DFT results

Q: What does HSE06 on r2SCAN geometries give for an O atom (bonded to 2 In and 1 Zn; 3.93 Å from the defect) at interstitial H (charge -1; as H on metal; nearest metals In at 1.9 Å, In at 2.1 Å, Ga at 3.1 Å, Zn at 3.3 Å and Zn at 3.5 Å) in low-density amorphous InGaZnO4 (5.24 g/cm³) (remark: such values missed their lab check; a learned potential made the glass; usually not the lowest form at this charge)?
A: The ¹⁷O quadrupolar coupling constant C_Q is 6.38 MHz.